First-principles data

- solid Co (P63/mmc), etch reaction Co(s) + 4 PF3(g) → Co(PF3)4(g): RPBE//r²SCAN+rVV10 (remark: only r2SCAN+rVV10 has a lab check's verdict; a structure isn't fully relaxed) overall reaction energy per atom removed -0.73 eV